Calculated properties

At the r2SCAN+rVV10 shifted to the HSE06 gap level, Na₃BaSr₂Sb₃ (#38) shows a refractive index na at 589 nm of 3.55, a refractive index at 589 nm for light polarized along b of 3.76 and an index of refraction along c at a wavelength of 589 nm of 3.73.